Calculations on a Ga atom (neighbours O at 1.89, 1.95, 1.95, 1.99 and 2.02 Å; nearest metal Ga at 2.92 Å; 1.82 Å from the defect) at an O vacancy (charge +2; the missing O was bonded to 3 Ga; nearest metals Ga at 1.8 Å, Ga at 1.9 Å, Ga at 2.6 Å, Ga at 3.2 Å and Ga at 3.3 Å) in amorphous oxide of Ga and Zn in the atomic ratio 5:1 with LAK ΔSCF on r2SCAN geometries (remark: not checked against measurements; a learned potential made the glass; includes a lasting rearrangement of the glass; without the cell's charged background, about 0.2 eV higher per unit of positive charge) yield a core-level Ga 2p binding-energy shift (relative to its element's mean in the defect-free film) of 0.39 eV.
Calculations on a Ga atom (with a share of the trapped electrons; neighbours O at 1.91, 1.91 and 1.94 Å; nearest metal Ga at 2.49 Å; 2.48 Å from the defect) at an O vacancy holding one H (charge -1; as H on metal; the missing O was bonded to 3 Ga; nearest metals Ga at 1.6 Å, Ga at 1.8 Å, Ga at 2.5 Å, Ga at 3.4 Å and Ga at 3.6 Å) in amorphous oxide of In and Ga in the atomic ratio 1:5 with HSE06 ΔSCF on r2SCAN geometries (remark: not checked against measurements; a learned potential made the glass; metals trap two of the electrons, and in HSE06 such forms are almost never as stable as charge +1; without the cell's charged background, about 0.2 eV higher per unit of positive charge) yield a core-level Ga 2p binding-energy shift (relative to its element's mean in the defect-free film) of -0.65 eV.
With r2SCAN ΔSCF on HSE06 geometries, we obtain for a Ga atom (bonded to 2 O at 1.78 to 2.12 Å and 2 N at 1.93 to 1.94 Å; 2.1 Å from the defect's centre; 0.6 Å into the GaN from the interface) at an N vacancy (charge +1; 0.6 Å into the GaN from the interface) in a stack of (1-100) GaN capped with SiO2 (remark: atoms' shifts narrowly missed their lab check; one small model of the interface; atoms move off their sites) a core-level Ga 2p binding-energy shift (relative to the mean line inside the GaN without the defect) of 1.19 eV.
With LAK ΔSCF on r2SCAN geometries, we obtain for a Ga atom (neighbours O at 1.86, 1.89, 2.01 and 2.17 Å; H at 1.62 Å; nearest metal In at 3.28 Å; 1.62 Å from the defect) at an O vacancy holding one H (charge -1; as H on metal; the missing O was bonded to 2 In and 2 Ga; nearest metals Ga at 1.8 Å, In at 2.4 Å, Ga at 2.5 Å, In at 3.1 Å and In at 3.3 Å) in amorphous 2:3:1 indium-gallium-zinc oxide (remark: not checked against measurements; a learned potential made the glass; it may ionize in a larger cell; metals trap two of the electrons, and in HSE06 such forms are almost never as stable as charge +1; without the cell's charged background, about 0.2 eV higher per unit of positive charge) a core-level Ga 2p binding-energy shift (relative to its element's mean in the defect-free film) of 0.17 eV.